Formula; Symmetry; Case; Method; Remark; Double acceptor level (1−/2−) above Ev [eV]
In4AsP3; P-43m, cubic; boron at the phosphorus position, chemically ordered alloy; G0W0 from r2SCAN + r2SCAN+rVV10 relaxation energies; "not converged with the cell's size; not checked against measurements"; 0.57